reduced-density amorphous InGaZnO₄ (ρ = 4.75 g cm⁻³), Zn atom (bonded to 4 O; 3.83 Å from the defect) at an O vacancy holding one H (charge -1; as H on metal; the missing O was bonded to 2 In, 1 Ga and 1 Zn; nearest metals Zn at 2.1 Å, Ga at 2.2 Å, In at 2.6 Å, Ga at 3.2 Å and In at 3.2 Å)
functional: LAK on r2SCAN geometries
remark: such values missed their lab check; a learned potential made the glass; it may ionize in a larger cell; metals trap two of the electrons, and in HSE06 such forms are almost never as stable as charge +1; includes a lasting rearrangement of the glass
nuclear quadrupole coupling constant C_Q of ⁶⁷Zn: 29.8 MHz